AlInSc₂N₄ (P3m1, no. 156); r²SCAN (remark: without LO-TO splitting); highest zone-center phonon: 756 cm-1
CoMnSrP₂ (I4̄m2, no. 119); WC; density of states within about 0.2 eV of the Fermi level: 0.500 states/eV per atom
LiKSe₆At₂ (R3, no. 146); r²SCAN; lowest optical phonon at the zone centre (negative if imaginary): -56.70 cm⁻¹
Mg2PbZnSe4 (I-42m); HSE06; volume: 28.4 Å³/atom
AgZnAsS4 (I-4); revPBE0; calculated smallest direct gap: 3.590 eV
In₂Pt₂Sr (I4/mmm, no. 139); PET-OMat-S (machine-learned potential); shear modulus (Hill average): 18.92 GPa; Young's modulus (Hill average): 52.53 GPa; elastic constant C11: 89.61 GPa; elastic constant C12: 62.40 GPa; elastic constant C13: 74.39 GPa; elastic constant C33: 119.8 GPa
Ag₃AuLa₂ (Pmm2, no. 25), 4 GPa; PET-OMat-S (machine-learned potential); volume: 23.2 Å³/atom
ordered HfSe₀.₅S₁.₅ (P3̄m1, no. 164); rVV10; formation energy: -1.59 eV/atom